Simulation summary

Cu (No. 225), ordered alloy with arsenic at a site fraction x = 1/16 on the copper sublattice, neutral Cu15As cell, space group Im-3m | RPBE | average lattice parameter a referred to the host unit cell 3.703 Å
Si (Fd-3m), ordered alloy with N on 1 of 16 Si sites, neutral Si15N cell of symmetry R3m | RPBE | average lattice parameter a referred to the host unit cell 5.406 Å | mean angle between the b and c axes of the host cell 88.54 degrees | mean cell angle β of the host's cell 88.54 degrees | mean lattice angle γ of the host cell 88.54 degrees
W (No. 229), ordered alloy with tin at a site fraction x = 1/16 on the tungsten sublattice, neutral W15Sn supercell, space group Pm-3m | PBEsol | average lattice parameter a referred to the host unit cell 3.168 Å
TiN (Fm-3m), ordered alloy with F on 1 of 8 N sites, neutral Ti8N7F cell of symmetry Fm-3m | r2SCAN | average lattice parameter a referred to the host unit cell 4.270 Å
Ru (No. 194), ordered alloy with rhenium at a site fraction x = 1/16 on the ruthenium sublattice, cell formula Ru15Re, SG P-6m2, charge 0 | RPBE | average lattice parameter a referred to the host unit cell 2.738 Å | mean c lattice constant per host cell 4.321 Å
Mo (No. 229), ordered alloy with phosphorus at a site fraction x = 1/16 on the molybdenum sublattice, neutral Mo15P supercell, space group Pm-3m | PBEsol | average lattice parameter a referred to the host unit cell 3.113 Å